crystal  space group  method  remark  result  experiment
AuNa2TeI6  P1  HSE06 hybrid DFT  -  largest unsigned sphere-projected magnetic moment among tellurium sites 0.36 Bohr magnetons  -
nickel scandium tin oxide Ni2ScSnO6  R3  HSE06 hybrid DFT  -  largest unsigned sphere-projected magnetic moment among nickel sites 1.51 Bohr magnetons  -
V2O2F3  P-1  HSE06 hybrid DFT  -  largest unsigned sphere-projected magnetic moment among vanadium sites 1.50 Bohr magnetons  -
MnVP2O8F2  P-1  HSE06 hybrid DFT  -  largest unsigned sphere-projected magnetic moment among manganese sites 3.33 Bohr magnetons  -
lead manganite  P2/c  HSE06 hybrid DFT  -  largest unsigned sphere-projected magnetic moment among manganese sites 3.02 Bohr magnetons; largest unsigned sphere-projected magnetic moment among oxygen sites 0.15 Bohr magnetons  -
Mo2NaO2Cl6  C2/m  HSE06 hybrid DFT  -  largest unsigned sphere-projected magnetic moment among molybdenum sites 0.77 Bohr magnetons; largest unsigned sphere-projected magnetic moment among oxygen sites 0.13 Bohr magnetons  -
sodium barium manganese fluoride Na2BaMnF6  R3  HSE06 hybrid DFT  -  largest unsigned sphere-projected magnetic moment among manganese sites 4.29 Bohr magnetons  -
TlUCl4  C2/c  HSE06 hybrid DFT  -  largest unsigned sphere-projected magnetic moment among uranium sites 2.59 Bohr magnetons  -
barium strontium manganese oxide BaSrMn2O6  P6_3/mmc  HSE06 hybrid DFT  -  largest unsigned sphere-projected magnetic moment among manganese sites 2.58 Bohr magnetons  -
potassium barium chromium chloride KBa2CrCl8  P-1  HSE06 hybrid DFT  -  largest unsigned sphere-projected magnetic moment among chromium sites 2.75 Bohr magnetons  -
C9H13Cl2CuN3  P-1  HSE06 hybrid DFT  -  largest unsigned sphere-projected magnetic moment among copper sites 0.70 Bohr magnetons  -
sodium silver cadmium bromide Na2AgCdBr6  P1  HSE06 hybrid DFT  -  largest unsigned sphere-projected magnetic moment among silver sites 0.31 Bohr magnetons; largest unsigned sphere-projected magnetic moment among bromine sites 0.12 Bohr magnetons  -
sodium lithium titanium fluoride Na3Li3Ti2F12  P-1  HSE06 hybrid DFT  -  largest unsigned sphere-projected magnetic moment among titanium sites 0.72 Bohr magnetons  -
tantalum iron silicide Ta2FeSi2  C2/m  HSE06 hybrid DFT  -  largest unsigned sphere-projected magnetic moment among iron sites 1.73 Bohr magnetons  -
NpMn3O6F2  C2/m  HSE06 hybrid DFT  -  largest unsigned sphere-projected magnetic moment among manganese sites 4.23 Bohr magnetons; largest unsigned sphere-projected magnetic moment among neptunium sites 1.28 Bohr magnetons; largest unsigned sphere-projected magnetic moment among fluorine sites 0.11 Bohr magnetons  -
barium calcium iridium oxide Ba3CaIr2O9  P-3m1  HSE06 hybrid DFT  -  largest unsigned sphere-projected magnetic moment among iridium sites 0.86 Bohr magnetons; largest unsigned sphere-projected magnetic moment among oxygen sites 0.24 Bohr magnetons  -
sodium silver copper chloride NaAg2CuCl6  P1  HSE06 hybrid DFT  -  largest unsigned sphere-projected magnetic moment among copper sites 0.66 Bohr magnetons; largest unsigned sphere-projected magnetic moment among silver sites 0.36 Bohr magnetons; largest unsigned sphere-projected magnetic moment among chlorine sites 0.13 Bohr magnetons  -
AgCuF3  I4/mmm  HSE06 hybrid DFT  -  largest unsigned sphere-projected magnetic moment among copper sites 0.81 Bohr magnetons  -
RbFeSe2O8  P321  HSE06 hybrid DFT  -  largest unsigned sphere-projected magnetic moment among iron sites 4.11 Bohr magnetons  -
Tm6IO12  R-3  HSE06 hybrid DFT  4f moments left out  largest unsigned sphere-projected magnetic moment among oxygen sites 0.13 Bohr magnetons; largest unsigned sphere-projected magnetic moment among iodine sites 0.11 Bohr magnetons  -
indium iridium tantalum oxide In7IrTaO8  F-43m  HSE06 hybrid DFT  -  largest unsigned sphere-projected magnetic moment among indium sites 0.15 Bohr magnetons  -
BaWF7  P21/c  HSE06 hybrid DFT  -  largest unsigned sphere-projected magnetic moment among tungsten sites 0.43 Bohr magnetons  -
vanadium(III) oxide  P-1  HSE06 hybrid DFT  -  largest unsigned sphere-projected magnetic moment among vanadium sites 1.45 Bohr magnetons  V2O3 (monoclinic): ordered moment 1.2 μB (for V, low-temperature phase)
Ag3NiF6  P21/c  HSE06 hybrid DFT  -  largest unsigned sphere-projected magnetic moment among nickel sites 1.71 Bohr magnetons; largest unsigned sphere-projected magnetic moment among silver sites 0.59 Bohr magnetons  -